First-principles data

According to r²SCAN, Ba2Ga2O5 [Ima2] (on the lattice of Ba2In2O5) (remark: doubtful) has a hole eff. mass (directional harmonic avg.) of 2.332 m_e. According to r2SCAN+D3(BJ), C2H12N12O4 [C2/c, monoclinic] (external pressure of 4 GPa) (remark: doubtful) has a hole eff. mass (directional harmonic avg.) of 8.624 m_e.